Simulation summary

bare (0001) face of ruthenium, reaction AlEt3 → AlEt2* + Et* (AlEt3 = triethylaluminium) at a full inhibitor layer of aniline (bound by aniline → C6H6N* + ½ H2; 1.9 per nm²), less one molecule per cell,, 1.57 nm² cell
functional: r2SCAN+rVV10
remark: not checked against measurements
final-state energy with products adsorbed, relative to reactants at infinite separation: -2.89 eV

conversion of surface-bound MoO2F2 and Si(CH3)3 into surface-bound MoO2F and SiF(CH3)3 on Mo(110)
functional: RPBE//rev-vdW-DF2
remark: this method puts whole depositions too far uphill
ΔE of reaction with adsorbates at infinite separation: -0.21 eV